Q: What does HISS + transition-state theory with a kT/h prefactor give for V_O near the a-HfO$_{2}$/a-InGaZnO$_{4}$ interface (0.0 Å into the amorphous HfO2 from interface 1, total charge +1, reaction: H in the O vacancy → the vacancy + H on a nearby anion) (remark: one path at one site in one model; an end point may not be fully relaxed; may include a change elsewhere in the stack; more than one step, with one saddle converged; not checked against measurements)?
A: The log10 of the zero-point-corrected reverse rate per second (at 125 °C) is -3.2 and the log10 of the zero-point-corrected reverse rate per second (at 400 °C) is 3.6.

Task: estimate the HISS result for a regular near-interface Si–Si bond in SiO$_{2}$/Si$_{0.5}$Ge$_{0.5}$(001) (Si$_{0.5}$Ge$_{0.5}$ pseudomorphic to Si) (1.4 Å into the Si0.5Ge0.5 from interface 1, at a site bonded to 1 Ge + 1 O + 2 Si, Fermi level at the VBM of Si0.5Ge0.5) (remark: one site in one model; not checked against measurements).
Answer: formation energy from the neutral site as built (charge +2) 2.07 eV, formation energy from the neutral site as built (charge 0) 0.09 eV and formation energy from the neutral site as built (charge -1) 1.22 eV

Task: estimate the r2SCAN ΔSCF on r2SCAN+rVV10 geometries result for a surface Hf atom (bonded to 6 O, and to N of the adsorbate; 1.8 Å below the adsorbate-free surface's top heavy atom; one of 2 alike) beside the adsorbed product of the step O-H* + Hf(NEtMe)4 → O-Hf(NEtMe)3* + HNEtMe on hydroxylated monoclinic HfO2(-111), with 2.3 terminal OH and 2.3 bridging OH per nm² (coverage 0.76 per nm²) (remark: its lab check passed, but had no case like this; the product may have lower forms; less sure for a transition metal in a compound).
Answer: core-level Hf 4f7/2 binding-energy shift (relative to the substrate's own line) -0.04 eV, initial-state part of the Hf 4f7/2 shift (relative to the substrate's own line) -0.01 eV and final-state (screening) part of the Hf 4f7/2 shift (relative to the substrate's own line) -0.03 eV

Task: estimate the ωB97M-V/SMD//B3LYP-D4 result for the aqueous reaction CH3COOH + Ga(OH)2(OGa(OH)2(H2O))(H2O) → Ga(OH)2(OC(O)(CH3))(H2O) + Ga(OH)3(H2O) (undissociated molecules at 1 mol/L in pure water, no explicit solvent) (remark: checked against only a few measurements).
Answer: Gibbs energy of reaction at 25 °C 22.5 kJ/mol and electronic energy of reaction 28.3 kJ/mol

Task: estimate the r2SCAN+rVV10 result for a Cl atom (bonded to Si of the surface) of reacted SiHCl3 (split into Cl2H2OSi (with OH from the slab, with no bond to the surface) and Cl (on Si)) on Si(100)-(2×1):H,OH with one of each on every dimer and all OH along the same edge of the row (surface concentration Γ = 0.85 nm⁻²) (remark: other products may be lower).
Answer: bond length Cl-Si (to the surface) 2.10 Å and height above the adsorbate-free surface's top heavy atom 0.4 Å

Task: estimate the r²SCAN result for a vacancy of C next to a vacancy of Si in 4H-SiC (space group P63mc) (on the quasi-cubic site of C and the quasi-cubic site of Si, net spin 1 μB at charge -1 and 0 μB at charge -2, in a metastable form at charge -2) (remark: such energies were too low in their lab check).
Answer: vertical emission energy if radiative (electron capture at charge -1) 0.32 eV, vertical photoionization energy (electron release from charge -2) 0.87 eV, vertical emission energy if radiative (hole capture at charge -2) 1.74 eV and vertical photoionization energy (hole release from charge -1) 2.29 eV

Task: estimate the PBE0-D3(BJ) result for the gas-phase reaction Co(MeCp)(chd) → Co(chd) + MeCp (chd: 1,3-cyclohexadiene) (remark: not checked against measurements; a ground state's spin is unsure).
Answer: bond dissociation enthalpy at 298 K 386.1 kJ/mol and reaction entropy at 298 K and 1 bar 226 J/(mol K)

Task: estimate the ωB97X-D3(BJ) result for gaseous AlMe2(OCH2CF3)⁻ (doublet, anion of: dimethyl(2,2,2-trifluoroethoxo)aluminium).
Answer: Hirshfeld charge on the Al atom 0.14 e, least positive Hirshfeld charge on one methyl ligand -0.34 e, most positive Hirshfeld charge on one methyl ligand -0.33 e, Hirshfeld charge on the 2,2,2-trifluoroethoxo ligand -0.47 e, Hirshfeld spin population on the Al atom 0.74 and Hirshfeld spin population on each methyl ligand 0.09

Task: estimate the PBE0-D3(BJ)/SMD//B3LYP-D4 with no outer waters result for the aqueous conversion of [Hf(C10H12N2O8)(H2O)2] (dodecahedral, singlet, ligand bound by 2 amine N and 4 carboxyl O) to [Hf(C10H12N2O8)(H2O)] (pentagonal bipyramidal, singlet, ligand bound by 2 amine N and 4 carboxyl O) (balanced by liquid water; ligand, in any protonation state: ethylenediaminetetraacetate) (remark: not checked against measurements).
Answer: standard Gibbs energy change at 25 °C 10.7 kJ/mol

Q: What does RPBE//rev-vdW-DF2 give for the reaction CH3C(CH)CH2* → CH3C(CH)CH* + H* on Si-terminated hexagonal MoSi2(10-11)?
A: The activation barrier from the adsorbed reactant is 0.83 eV.

Task: estimate the ωB97M-V/SMD//B3LYP-D4 result for the SiON wet-etch step in which F⁻ cleaves the Si-O bond of the model cluster Si(NH$_{2}$)(OH)$_{2}$-OSiH$_{3}$ in water (associative pathway, 3 additional explicit waters, etchant concentration 1 mol/L) (remark: this method missed its lab check).
Answer: Gibbs energy of the reactant complex relative to the separated reactants (25 °C) 17.5 kJ/mol, Gibbs energy of the first transition state relative to the separated reactants (Si-F forms, 25 °C) 35.4 kJ/mol, Gibbs energy of the intermediate relative to the separated reactants (adduct, 25 °C) 24.8 kJ/mol, Gibbs energy of the second transition state relative to the separated reactants (Si-O breaks, 25 °C) 61.0 kJ/mol and Gibbs energy of the product complex relative to the separated reactants (25 °C) 12.1 kJ/mol

Q: What does PBE0-D3(BJ)//ωB97X-D3(BJ) give for gaseous Fe(C4H6)(CO)2 (name: (butadiene)dicarbonyliron) (remark: a ground state's spin is unsure)?
A: The electronic energy of the singlet relative to the triplet is 0.18 eV.